## ordered Ga0.25Al0.75Sb0.25As0.75 (R3m, #160), -3.6% uniaxial strain along [1-100]
PET-OMAD-S (machine-learned potential) results
lowest zone-centre optic mode frequency (negative when imaginary): 42.25 cm-1